DFT results

1. trigonal Ag3CsO2 in P-3m1, no. 164, -0.8% isotropic strain within the (0001) plane: GGA-PBE strain-induced change in total energy 0.483 meV/atom, mean biaxial stress (tension positive) -0.310 GPa
2. orthorhombic ordered Ta0.5Nb0.5P in Imm2, no. 44, +2% isotropic strain within the (001) plane: rev-vdW-DF2 strain-induced change in total energy 15.05 meV/atom, mean biaxial stress (tension positive) 7.384 GPa
3. tetragonal Al3Pd3Sc2 in P-4m2, no. 115, +1.5% isotropic strain within the (001) plane: MACE-MPA-0 (machine-learned potential) strain-induced change in total energy 3.278 meV/atom, mean biaxial stress (tension positive) 2.063 GPa
4. monoclinic SnGe2SiO8 in C2/m, no. 12, +0.5% strain applied along the [001] axis: rigid-ion Morse (force field) strain-induced change in total energy 0.233 meV/atom, uniaxial stress (tension positive) 1.513 GPa